According to MS2, chalcopyrite ZnSnP2 [I-42d] (remark: without LO-TO splitting) has a highest optical phonon frequency at Γ of 354 1/cm. According to HSE06+D3, rutile CoF2 (remark: D3 may have made this false) has a theoretical band gap of 5.01 eV.